DFT results

Ti4TaCrB4 in P3m1
functional: GGA-PBEsol
density of states within about 0.2 eV of the Fermi level: 0.763 states/eV per atom
spin polarisation near the Fermi level: 10.89 %
largest spin moment on one atom: 1.074 μB

TiNi₄Si₅ in P4/mmm
functional: mBEEF
density of states within about 0.2 eV of the Fermi level: 0.343 states/eV per atom